DFT results

In5Al3P7As (R3m), neutral indium monovacancy (site 2 of 5), vs. pure elements, 64 atoms/cell / PBEsol / E_form 4.01 eV
Sc2GaAlN4 (I-4), neutral nitrogen interstitial, vs. pure elements, 32 atoms/cell / HSE06 (remark: doubtful: it includes the strain energy of another functional's geometry) / E_form 2.77 eV
TiMo3Te8 (Pmm2), neutral Te vacancy (site 2 of 4), 24-atom cell, from the pure elements / HSE06 (remark: doubtful: it includes the strain energy of another functional's geometry) / E_form 3.19 eV
Fe4CoGe2 (R-3m), neutral cobalt on the iron site (next to 3 Co, 7 Fe and 4 Ge), vs. pure elements, 28 atoms/cell / r2SCAN / E_form -0.27 eV